Computed values

GaInO₄Zn (No. 10), vanadium atom occupying a Ga lattice site, no cation disorder, lowest-energy defect geometry at each charge by HSE06 (remark: the supercell may bias an open shell's anisotropy; not checked against measurements) → strain derivative of the defect formation energy, dE_f/dε, for biaxial tension in the (001) plane, q = +1, E_F at the VBM 77 meV/%, strain coefficient of the formation energy for uniaxial stress along [100], tension positive, charge state q = +1, E_F = VBM 14 meV/%
monoclinic HfO₂ (No. 14), Br atom occupying an O lattice site (Br_O), energetically preferred configuration in each charge state by DD-r²SCAN (remark: the supercell may bias an open shell's anisotropy; not checked against measurements) → slope of the defect formation energy versus biaxial strain in the (001) plane (tensile positive) for charge state 0 -309 meV/%, strain derivative of the defect formation energy under uniaxial tension along [100], charge state 0 -51 meV/%